Calculated properties

C14H14Cl2HgN2O (P-1, No. 2) | DFT-HSE06 | computed direct band gap: 2.84 eV | computed electronic band gap E_g with SOC included: 2.79 eV | computed smallest direct gap including spin–orbit coupling (SOC): 2.84 eV